Calculated properties

(-111) facet of monoclinic HfO2 hydroxylated to 2.3 terminal and 2.3 bridging OH sites per nm², gain peak (mostly the O-C stretch of C bonded to Mo and O; the higher in wavenumber of 2 such) in the infrared difference spectrum (after less before, reacting groups only, field normal to the surface, 20 cm-1 line width) of the step Mo(CO)6 → Mo(CO)5* + CO, computational cell 1.3 nm² in area by r2SCAN+rVV10 (remark: not checked against measurements; the product may have lower forms) → IR intensity gain per cell, expressed as a single line of equal peak height 520 km/mol
β-Si3N4 (space group P6_3/m), Mg_Si–V_N center, Cs-symmetric defect, net charge +1 by r²SCAN → average distance between the defect Mg atom and 3 neighboring N atoms 1.911 angstrom, total spin magnetic moment 0 μ_B
α-Al2O3 (space group R-3c), Ge on Al's site next to interstitial H, charge +1, spin 1/2, about C1 symmetry, nucleus: H with 1 O at 0.99 Å, part of the defect, 3.37 Å from the atom with the most spin by DD-PBE0 on HSE06 geometries (remark: this charge is never the stable one) → A_iso(¹H) 39.4 MHz, ¹H dipolar hyperfine coupling T (A∥ = a_iso + 2T) 2.49 MHz, Voronoi spin population of the atom 0.013 electrons
gas-phase reaction TePhCl → TeCl + Ph by a collision-limit estimate on CCSD(T)//PBE0-D3(BJ) (remark: not checked against measurements; spin-orbit coupling is treated only roughly) → common logarithm of an upper bound on the high-pressure-limit rate constant in s⁻¹ at 200 °C -11.4, common logarithm of an upper bound on the high-pressure-limit rate constant in s⁻¹ at 300 °C -6.2, common logarithm of an upper bound on the high-pressure-limit rate constant in s⁻¹ at 400 °C -2.6
amorphous In-Ga-Zn oxide (In:Ga:Zn = 3:2:1), O atom (bonded to 2 In and 1 Zn at 1.89 to 2.11 Å), defect-free, quenched sample 2 by r2SCAN with semicore states (remark: such values missed their lab check; a learned potential made the glass) → C_Q(¹⁷O) 6.30 MHz
Mo (space group Im-3m), free-standing 1.34 nm thick (110) film, 6 atomic layers, 300 K, current along [001] by PBEsol on rescaled r2SCAN geometries (remark: not checked against measurements) → ballistic conductance per width G/W at -0.2 eV relative to the Fermi level 24.2 G₀/nm, ballistic conductance per width G/W at -0.1 eV relative to the Fermi level 24.6 G₀/nm, ballistic conductance per width G/W at +0.1 eV relative to the Fermi level 26.3 G₀/nm, ballistic conductance per width G/W at +0.2 eV relative to the Fermi level 27.9 G₀/nm
dissociation of adsorbed NH2CH2CH2N into adsorbed NHCH2CH2N and H on the Al/Ni-terminated NiAl(110) surface by RPBE//rev-vdW-DF2 → ETS − EIS, with the adsorbed reactant as initial state 1.19 eV
polar orthorhombic (Pca21) ZrO2 with La on 3.12% of the cation sites, Y on 3.12% of the cation sites and compensating vacancies on 1.56% of the O sites, stress-free, one quasi-random Zr30LaYO63 cell by r2SCAN+rVV10 (remark: not checked against measurements) → a-axis length 5.287 angstrom, lattice parameter b 5.077 angstrom, c lattice parameter 5.115 angstrom
gas-phase proton-transfer reaction ZrCl4 + N2H4 → Zr(NH2NH)Cl3 + HCl by r2SCAN-D4//ωB97X-D3(BJ) (remark: the same calculation in ωB97M-V missed its lab check on activation energies; the saddle lies below the separated products) → 298 K activation enthalpy for the singlet channel measured from the separated-reactant asymptote 16.0 kJ mol⁻¹
oxygen vacancy, amorphous InGaZnO4, 270 K/ps cooling, 168-atom supercell, sample 6 by HISS + transition-state theory with r2SCAN prefactors (remark: a learned potential made the glass; not checked against measurements; the highest saddle's energy is only estimated) → log10 diffusion coefficient (cm²/s) of the defect with charge +2 at T = 100 °C -19.2, log10 diffusion coefficient (cm²/s) of the defect with charge +2 at T = 200 °C -15.5, log10 diffusion coefficient (cm²/s) of the defect with charge +2 at T = 300 °C -13.1, log10 diffusion coefficient (cm²/s) of the defect with charge +2 at T = 400 °C -11.3
MFM capacitor at V = 0 (film: Pca21 Hf0.5Zr0.5O2 (001), both electrodes: TaC (111) with Ta termination), NaCl-type TaC strained onto a cation-ordered film of 8 cation planes, sharp-interface monodomain model, polarization relative to the cubic CaF₂-type structure by PBEsol with a finer k-mesh on r2SCAN+rVV10 geometries (remark: the same calculation in r2SCAN+rVV10 missed its lab check; includes any change in the interface's bonding) → change in electron Schottky barrier height on polarization reversal (P away from minus toward the electrode) -0.53 eV
amorphous MoO3 with 4.1 OH per nm² (a model of molybdenum's native oxide), reaction EtOH → OEt* + H* (by O-H scission; EtOH = ethanol), 1.46 nm² cell by optB88-vdW//r2SCAN+rVV10 (remark: not checked against measurements; one patch of a glass that a learned potential made) → final-state energy with products adsorbed, relative to reactants at infinite separation -0.83 eV
low-cristobalite SiO2 (101) facet terminated by single silanols at 4.9/nm², C atom (in C4H10AlO4; bonded to 2 H, O and Al) of the adsorbed product of the step O-AlMe(OiPr)* + O3 → O-Al(OiPr)(CH2-OOOH)* (earlier: AlMe2(OiPr) monomer binds at O-H and loses Me as CH4), adsorption density 0.61 nm⁻² by HSE06 ΔSCF on r2SCAN+rVV10 geometries (remark: not checked against measurements; the product may have lower forms) → C 1s core-level shift with respect to C bound to 3 H and Al in gaseous dimethylaluminum isopropoxide 1.55 eV
pristine rhodium (111) substrate, surface Rh atom (bonded to H and 9 Rh; level with the adsorbate-free surface's top heavy atom; one of 6 alike) beside reacted SiH4 (split into SiH (on Rh) and 3 × H (on Rh)), adsorption density 1.01 nm⁻² by r2SCAN on r2SCAN+rVV10 geometries (remark: other products may be lower) → Bader charge on Rh in the ground state 0.00 e, QTAIM charge of Rh in the presence of the core hole, including the hole's charge -0.12 e
amorphous Hf2Si2O5N2, reaction Si-O + H2O → Si-OH + H-O of one molecule with one Si-O bond, at one 1.59 Å bond picked as typical, with the attacked Si bonded to 3 O and 1 N, and the leaving O to 2 Si at an angle of 171° to the bond by PBE0-D3(BJ) on r2SCAN+rVV10 geometries (remark: a learned potential made the glass) → theoretical HOMO–LUMO gap at Γ of the initial molecule-free cell 4.85 eV, theoretical Γ-point band gap of the supercell in the pre-reaction complex 4.90 eV
oxygen vacancy with 2 incorporated hydrogen atoms near the interface of amorphous Al2O3 on amorphous SiO2, d_int = 2.1 Å (in a-Al2O3, from interface #1) by r²SCAN (remark: one site in one model; an unsure charge correction; a lower structure may be missing; not checked against measurements) → binding energy relative to 2 separated H interstitials 2.1 Å deep in amorphous Al2O3 (positive for binding), with the Fermi level at the a-Al2O3 midgap 1.33 eV